Calculated properties

DD-r2SCAN gives a pair made of calcium substituting for hafnium and sulfur substituting for oxygen in monoclinic hafnium oxide [P2₁/c, no. 14] (global-minimum configuration found for each charge state) (remark: not checked against measurements) a relaxation volume of the defect with charge +2, electron chemical potential at the VBM of 15.7 Å3, a relaxation volume ΔV_rel of the +2 charge state, Fermi energy at the conduction band edge of 18.2 Å3, a slope of defect formation energy vs. (001) biaxial tensile strain, charge state +2, Fermi level at VBM of -354 meV/% and a formation energy strain slope, uniaxial tension ∥ [100], q = +2, EF − E_VBM = 0 of -118 meV/%. rev-vdW-DF2 predicts that the band of the Hf-O stretch of O bonded to Hf and Si (mixed with the Si-O stretch of O bonded to Hf and Si; one mode per cell) at the reacting site after the step Hf-O-H* + SiMe3(NMe2) → Hf-O-SiMe3* + HNMe2 (earlier: HfCl4 binds at O-H and loses Cl as HCl, then H2O replaces the grafted group's Cl with OH, releasing HCl (three times)) on hydroxylated α-cristobalite SiO₂(101) (single silanols, 4.9 OH/nm²) (cell area 1.6 nm²) (remark: such values missed their lab check in r2SCAN+rVV10; another conformer than in r2SCAN+rVV10; the product may have lower forms) has a harmonic frequency ω of 465 cm-1. PBEsol on r2SCAN geometries gives bismuth substituting for titanium in dititanium nitride (Ti₂N) [P4₂/mnm, no. 136] (remark: not checked against measurements) a solution energy of Bi relative to bulk Bi and bulk Ti of 5.36 eV. transition-state theory on PBEsol with r2SCAN+rVV10's prefactor gives a single tin adatom at a close-packed step of Cu(100) (remark: the same calculation in r2SCAN+rVV10 missed its lab check on barriers) a hopping rate per path for step descent at 25 °C of 0.0016 s⁻¹, a hopping rate per path for step descent at 100 °C of 1.8 s⁻¹, a hopping rate per path for step descent at 250 °C of 5200 s⁻¹ and a hopping rate per path for step descent at 400 °C of 440000 s⁻¹.